Computed values

Ga-substituted polar orthorhombic Hf0.5Zr0.5O2 with Ga on 18.8% of cation sites and 4.69% of the O sites vacant to compensate it, stress-free, one quasi-random Hf13Zr13Ga6O61 cell, single domain, axis 1 the long one and 3 along the polarization as counted from fluorite
functional: DFT-HSE06
remark: not checked against measurements
piezoelectric constant e33: -1.60 C m⁻²
piezoelectric constant e31: -1.49 C m⁻²
piezoelectric constant e32: -1.12 C m⁻²
piezoelectric constant e15: -0.18 C m⁻²
piezoelectric constant e24: 0.34 C m⁻²

dissociative electron attachment to gas-phase WOBr yielding Br⁻ and WO
functional: B2GP-PLYP-D3(BJ)//ωB97X-D3(BJ)
remark: not checked against measurements; a ground state's spin is unsure
thermodynamic energy threshold E_thr at 0 K: 0.64 eV

diamond-cubic Ge (Fd-3m), Te on Ge's site, charge +2, no free-carrier scattering, 1e20 defects/cm³
functional: r2SCAN + T-matrix and Boltzmann transport
remark: this method missed its lab check on dopants that give free carriers
avg. phonon-defect relaxation rate 1/τ_def (f = 0.5 THz): 0.019 ns⁻¹
avg. phonon-defect relaxation rate 1/τ_def (f = 1 THz): 0.41 ns⁻¹
avg. phonon-defect relaxation rate 1/τ_def (f = 1.5 THz): 4.5 ns⁻¹
avg. phonon-defect relaxation rate 1/τ_def (f = 2 THz): 45 ns⁻¹
avg. phonon-defect relaxation rate 1/τ_def (f = 3 THz): 23 ns⁻¹
avg. phonon-defect relaxation rate 1/τ_def (f = 4 THz): 17 ns⁻¹

wurtzite Al0.75Sc0.25N with La on 8.33% of the cation sites, (0001) film at +3% biaxial strain, one quasi-random Al32Sc12La4N48 cell, uniform polarization reversal through the layered hexagonal structure
functional: DFT (LDA)
remark: the same calculation in r2SCAN+rVV10 missed its lab check; real films switch at far lower fields
E_c,int from the path's maximum slope, forward direction: 15.0 MV/cm
intrinsic coercive field from the maximum slope of the switching path, backward: 13.1 MV/cm